{"formula": "Nb₃Fe₇CoAl", "sg": "P3m1", "case": "neutral vacancy on the niobium sublattice (VNb) (next to 12 Fe and 4 Nb), calculated in a cell of 36 atoms", "xc": "r2SCAN", "remark": "not the ground state", "electronic density of states near the Fermi level (within about 0.4 eV) [states/eV per atom]": 0.719, "degree of spin polarisation around EF [%]": 6.24, "net μ_spin per cell [μ_B]": 46.28, "maximum site-projected spin moment [μ_B]": 2.547}
{"formula": "ordered In₀.₅Al₀.₅As₀.₂₅Sb₀.₇₅", "sg": "P3m1", "xc": "HSE06", "computed min. direct gap [eV]": 0.379, "directional harmonic mean hole mass ⟨1/mh*⟩⁻¹ [mₑ]": 0.146}
{"formula": "V5Ni", "sg": "Cmmm", "case": "(010) surface, 6.0 Å film", "xc": "r2SCAN", "avg. NN distance rNN [Å]": 2.459, "z_max − z_min of the slab's atomic positions [Å]": 3.921, "closest atom–atom distance [Å]": 2.457}
{"formula": "ordered Ba₀.₅Sr₀.₅Se₀.₇₅Te₀.₂₅", "sg": "I4/mmm", "xc": "vdW-DF-C09", "bulk elastic modulus [GPa]": 43}
{"formula": "BaPd2Au", "sg": "R-3m", "xc": "LDA", "electronic density of states near the Fermi level (within about 0.2 eV) [states/eV per atom]": 0.386, "Fermi-surface average of vF [10⁵ m/s]": 7.449}
{"formula": "BaAgBi", "sg": "P6₃/mmc", "case": "lanthanum substituting for barium (LaBa), 1 out of 8", "xc": "HSE06", "remark": "doubtful: it includes the strain energy of another functional's geometry", "ΔE_sub [eV]": 0.64}
{"formula": "Hf₄W₂Al₅Sn", "sg": "Cm", "case": "dopants close together", "xc": "mBEEF", "remark": "doubtful: it includes the strain energy of another functional's geometry", "pairwise interaction energy ΔE_int (positive = repulsive) [eV]": 0.210}
{"formula": "In₂GaAl₃P₆", "sg": "Pm", "case": "tin substituting for indium (SnIn) (site 2 of 2), 1 out of 4", "xc": "r2SCAN", "unit-cell parameter a [Å]": 6.928, "unit-cell edge length b [Å]": 3.965, "c lattice constant [Å]": 9.689, "mean dopant–neighbour distance over the 4 closest atoms [Å]": 2.561, "ΔV/V (per-atom volumes) [%]": 0.343}